DFT results

orthorhombic ScIn2N3 in Cmc2_1 by DFT (PBEsol) => E_f -0.58 eV atom⁻¹
monoclinic Hg3In3AsP2Se3 in Cm by r2SCAN meta-GGA => V/N 27.9 Å3/atom
cubic V6GaSb in Pm-3, fixed V6SnSb cell by DFT-LDA => computed energy gap 0.00 eV
Ba3SrPt2I2 in Pm by OFR2 => density of states within about 0.4 eV of the Fermi energy 0.476 states/eV per atom